Simulation summary

[HSE06] RuNa3KO5 (space group C2/m): calculated minimum direct band gap = 2.67 eV